DFT results

HSE06 ΔSCF on r2SCAN+rVV10 geometries predicts that a surface Ga atom (bonded to 2 As, and to O of the adsorbate; 0.6 Å below the adsorbate-free surface's top heavy atom) beside adsorbed atomic O on clean GaAs(110) (coverage 0.74 per nm²) (remark: its lab check passed, but had no case like this; a bond of the surface opens) has a core-level Ga 2p3/2 binding-energy shift (relative to the substrate's own line) of 0.33 eV.